DFT results

When the (11-20) surface of MgZn4SSe4 (R3m) (8.0 Å film) is calculated with PBEsol, the surface energy γ is 0.41 J/m².